At the PBE+D3(BJ) level, rhombohedral SSeW (R3m, no. 160) ((0001)-plane biaxial strain: -0.75%) shows a lattice constant a of 3.195 Å, a lattice constant c of 18.63 Å, a density of 8.918 g/cm³, a mean distance to the nearest neighbour of 2.448 Å, a shortest distance from W to its first shell of neighbours of 2.407 Å and a longest distance from W to its first shell of neighbours of 2.529 Å.